First-principles data

Rh(CH2CHCH2)(CO)2* → Rh(CH2CHCH)(CO)2* + H* on Rh(100) by optB88-vdW//rev-vdW-DF2 (remark: the same calculation in rev-vdW-DF2 missed its lab check; it probably has a faster way to split) → activation barrier from the adsorbed reactant 0.37 eV, energy of the transition state relative to the gas-phase reactant -3.22 eV
loss of one O atom from adsorbed MoOCl4 to the Mo(321) surface, leaving MoCl4* and O*, at a CO precoverage of 7.2 per nm², slab cell with a surface area of 1.11 nm² by r2SCAN+rVV10//rev-vdW-DF2 (remark: the same calculation in rev-vdW-DF2 missed its lab check on clean surfaces' barriers; the layer rearranges into a higher form than its reference, and a lower one may exist; it may split as it lands; the saddle has no imaginary mode on a rigid slab; further bonds break past the saddle) → activation barrier from the adsorbed reactant 0.22 eV
fragmentation of surface-bound Al(CH3CH(CH2)CH3)3Cl into Al(CH3CH(CH2)CH3)2Cl and CH3CH(CH2)CH3 adsorbates on the (110) face of RuAl with a mixed aluminum–ruthenium top layer by rev-vdW-DF2 (remark: this method missed its lab check; a lower path, on which other bonds change too, may exist) → activation barrier from the adsorbed reactant 0.68 eV
reaction TiCp2* → Ti(Cp)* + (Cp)* on Si-terminated C49-TiSi2(021) (axes a < c < b) by rev-vdW-DF2 (remark: this method missed its lab check; the surface itself rearranges) → activation barrier from the adsorbed reactant 0.79 eV
reaction Ir(C2H4)(acac)* → Ir(acac)* + C2H4* on Ir(100), acac: acetylacetonate by r2SCAN+rVV10//rev-vdW-DF2 (remark: the same calculation in rev-vdW-DF2 missed its lab check) → activation barrier from the adsorbed reactant 1.32 eV
reaction Al(CH3CH(CH2)CH3)2(iPr-amd)* → Al(CH3CH(CH2)CH3)2* + iPr-amd* on Al/Cu-terminated θ-CuAl2(101), iPr-amd: N,N'-diisopropylacetamidinate by r2SCAN+rVV10//rev-vdW-DF2 (remark: the same calculation in rev-vdW-DF2 missed its lab check; the surface itself rearranges) → activation barrier from the adsorbed reactant 0.50 eV, energy of the transition state relative to the gas-phase reactant -0.77 eV
the reaction CH3NC(CH2)NCH3* → CH3NCNCH3* + CH2* on Si-terminated CoSi2(111) precovered with 5.4 Cl per nm², 1.12 nm² cell by RPBE//rev-vdW-DF2 (remark: the surface itself rearranges; the layer rearranges into a lower form than its reference; the layer has a lower arrangement that the search missed; counts from the reactant's rearranged layer; the barrier may be too low, as DFT didn't follow the whole path) → activation barrier from the adsorbed reactant 1.01 eV, reverse activation barrier from the separately adsorbed products 1.32 eV
the reaction Hf(NH2)Cp2Cl2* → Hf(HCl)Cp2(NH)Cl* on Hf/N-terminated HfN(100) by r2SCAN+rVV10//rev-vdW-DF2 (remark: the same calculation in rev-vdW-DF2 missed its lab check; an adsorbate's ring lies on the surface, and has nearly left its metal; the path's real top is probably higher; only an estimate, as no saddle converged) → activation barrier from the adsorbed reactant 2.73 eV